DFT results

At the r²SCAN level, tricalcium tungstate (P2₁/c) (uniaxial strain ε = -1.2% along [100]) shows an electron effective mass of 1.18 electron masses.

At the r²SCAN level, barium palladium sulfide (BaPdS₂) (Cmcm) (-2% (001) biaxial strain) shows an electron effective mass of 0.58 electron masses.

At the HSE06 level, barium zirconium titanium oxide (BaZrTi₂O₇) (C2) shows an electron effective mass of 1.84 electron masses.

At the PBEsol level, Zn₃SeTe₂ (C222) (-1.5% (001) biaxial strain) shows an electron effective mass of 0.07 electron masses.

According to r2SCAN+rVV10, O3-NaScO2 (R-3m) has an electron effective mass of 1.10 electron masses.

At the r²SCAN level, Na3ScCl6 (R3) (remark: doubtful) shows an electron effective mass of 6.65 electron masses.

According to BEEF-vdW, sodium beryllium arsenide (NaBe₄As₃) (P4/mmm) (remark: doubtful: the gap is so narrow that the bands may be inverted) has an electron effective mass of 0.42 electron masses.

According to PBEsol, strontium lead titanium oxide (SrPb₃Ti₄O₁₂) (Amm2) (remark: doubtful) has an electron effective mass of 0.75 electron masses.

At the PBEsol level, zinc gallium tin oxide (ZnGa₂SnO₆) (R3) (uniaxial strain ε = +3% along [112̄0]) shows an electron effective mass of 0.19 electron masses.

According to GLLB-SC, beryllium telluride (P3̄m1) (remark: doubtful) has an electron effective mass of 0.37 electron masses.

At the HSE06 level, potassium barium arsenide (KBaAs) (P6̄2m) (same cell size and shape as KBaSb) shows an electron effective mass of 0.14 electron masses.

According to PBEsol, Al5GaP5As (Pmm2) (+2.25% shear strain between [001] and [010]) has an electron effective mass of 0.32 electron masses.

At the WC level, anti-Ruddlesden–Popper Ca₄Bi₂O shows an electron effective mass of 0.19 electron masses.

At the HLE17 level, NaAgTlPO₄ (I4̄) shows an electron effective mass of 0.75 electron masses.

At the r2SCAN+rVV10 level, lead cadmium telluride (Pb₃CdTe₄) (R3̄m) shows an electron effective mass of 0.14 electron masses.

At the HSE06 level, Pb₂H₇NS (Cc) shows an electron effective mass of 0.34 electron masses.